Q: What does r2SCAN give for Bi3AlO in Pm-3m?
A: The average volume per atom is 24 A^3/atom.

Q: What does EAM (force field) give for hexagonal MgTi₅ in P-6m2, hexagonal (pressure: 15 GPa)?
A: The average volume per atom is 16 A^3/atom.

Task: estimate the HISS+SOC result for tetragonal LaRhP in I4₁md, tetragonal (-0.8% uniaxial strain parallel to [110]).
Answer: average volume per atom 20 A^3/atom

Task: estimate the PBEsol result for monoclinic TlLiCa₃O₄ in Cm, monoclinic.
Answer: formation enthalpy -2.3 eV per atom